compound & symmetry & case & functional & remark & result \\
\hline
ZrSeS & P-4m2 & +0.5% uniaxial strain parallel to [100] & GFN1-xTB (tight binding) & - & E_strained − E_unstrained 0.056 meV atom⁻¹; uniaxial stress (+ tensile, − compressive) 0.169 GPa \\
Fe5PdNi6 & Cmmm & -4.5% uniaxial strain along [100] & MACE-MPA-0 (machine-learned potential) & - & E_strained − E_unstrained 8.528 meV atom⁻¹; uniaxial stress (+ tensile, − compressive) -4.630 GPa \\
β′-TaRu & - & -1.5% uniaxial strain parallel to [001] & PET-OMat-S (machine-learned potential) & - & E_strained − E_unstrained 2.261 meV atom⁻¹; uniaxial stress (+ tensile, − compressive) -2.876 GPa \\
Au3AgIn3Sb2 & I-4m2 & -3% biaxial strain in (110), no Poisson relaxation & PET-OMAD-S (machine-learned potential) & - & E_strained − E_unstrained 22.78 meV atom⁻¹; average in-plane stress (tensile positive) -5.675 GPa \\
Fe3PtNi4 & Pmmm & +1% uniaxial strain along [100], other dimensions held & PET-OMat-S (machine-learned potential) & - & E_strained − E_unstrained 1.110 meV atom⁻¹; uniaxial stress (+ tensile, − compressive) 2.991 GPa \\
NiO & Fm-3m & -0.8% biaxial strain in the (001) plane & LDA & not the ground state; doubtful & E_strained − E_unstrained 1.393 meV atom⁻¹; average in-plane stress (tensile positive) -3.356 GPa \\
ordered Y2Se0.5Te2.5 & C2/m & (010) biaxial strain, ε = -2.4% & MACE-MPA-0 (machine-learned potential) & - & E_strained − E_unstrained 8.525 meV atom⁻¹; average in-plane stress (tensile positive) -1.713 GPa \\
ordered Sn0.5Ge0.25Si0.25 & R-3m & (11-20) biaxial strain, ε = +1.2% & PET-OMat-S (machine-learned potential) & - & E_strained − E_unstrained 2.413 meV atom⁻¹; average in-plane stress (tensile positive) 1.118 GPa \\
iron carbide & P6_322 & (0001) biaxial strain, ε = -2.25% & GGA-PBEsol & - & E_strained − E_unstrained 11.27 meV atom⁻¹; average in-plane stress (tensile positive) -8.704 GPa \\
ordered Zr0.5Ti0.5SeHBr & R3m & (0001) biaxial strain, ε = -2.25% & r2SCAN+D3(BJ) & - & E_strained − E_unstrained 12.23 meV atom⁻¹; average in-plane stress (tensile positive) -4.994 GPa \\
CuAl2S3I & Cm & +3% uniaxial strain parallel to [100] & r²SCAN & - & E_strained − E_unstrained 5.005 meV atom⁻¹; uniaxial stress (+ tensile, − compressive) 2.374 GPa \\
fct CoPt & - & (001) biaxial strain, ε = +3% & MEAM (force field) & - & E_strained − E_unstrained 20.72 meV atom⁻¹; average in-plane stress (tensile positive) 7.909 GPa \\
TiCoNi2 & P4/mmm & +2% biaxial strain in the (001) plane, other dimensions held & SevenNet-l3i5 (machine-learned potential) & - & E_strained − E_unstrained 11.70 meV atom⁻¹; average in-plane stress (tensile positive) 7.680 GPa \\
PdCu8 & I4/mmm & uniaxially strained by +2.4% along [001], zero transverse strain & PET-OMAD-S (machine-learned potential) & - & E_strained − E_unstrained 3.824 meV atom⁻¹; uniaxial stress (+ tensile, − compressive) 4.274 GPa \\
ordered BiSbSe0.5Te2.5 & Cm & +4.5% shear, axes [100] and [010] & PET-MAD-S 1.6+D3(BJ) (machine-learned potential) & - & E_strained − E_unstrained 4.557 meV atom⁻¹; stress in shear 0.985 GPa \\
Ga6AlAs6Sb & R3m & +3% biaxial strain in (11-20), no Poisson relaxation & r²SCAN & - & E_strained − E_unstrained 20.38 meV atom⁻¹; average in-plane stress (tensile positive) 4.405 GPa \\
HfZrMo4O16 & Pm & +1.6% biaxial strain in the (001) plane, other dimensions held & r²SCAN & - & E_strained − E_unstrained 3.328 meV atom⁻¹; average in-plane stress (tensile positive) 2.008 GPa \\
Rh8Au & I4/mmm & -3% biaxial strain in (001), no Poisson relaxation & GFN1-xTB (tight binding) & - & E_strained − E_unstrained 34.56 meV atom⁻¹; average in-plane stress (tensile positive) -14.64 GPa \\
Pb5SnSe6 & P-3m1 & (11-20) biaxial strain, ε = +2% & GGA-PBEsol & - & E_strained − E_unstrained 6.596 meV atom⁻¹; average in-plane stress (tensile positive) 1.867 GPa \\
ordered In0.8Ga0.2N & I-4 & (001) biaxial strain, ε = -1.2% & GGA-PBEsol & - & E_strained − E_unstrained 2.052 meV atom⁻¹; average in-plane stress (tensile positive) -1.918 GPa \\
rutile-type ruthenium(IV) oxide & - & +6.75% shear, axes [100] and [001] & MACE-MPA-0 (machine-learned potential) & - & E_strained − E_unstrained 12.88 meV atom⁻¹; stress in shear 5.522 GPa \\
CaAg2GeS4 & I-42m & -0.5% uniaxial strain parallel to [001] & PET-MAD-S 1.6 (machine-learned potential) & - & E_strained − E_unstrained 0.094 meV atom⁻¹; uniaxial stress (+ tensile, − compressive) -0.284 GPa \\
V5Ni & P6_3/mmc & +3.6% shear, axes [1-100] and [0001] & MACE-MPA-0 (machine-learned potential) & - & E_strained − E_unstrained 2.307 meV atom⁻¹; stress in shear 1.556 GPa \\
CoPtNi6Si8 & Pm & (001) biaxial strain, ε = -3% & GFN1-xTB (tight binding) & doubtful: it relaxed to a cell whose proportions differ from the given one's by over 8% & E_strained − E_unstrained 7.479 meV atom⁻¹; average in-plane stress (tensile positive) -3.548 GPa \\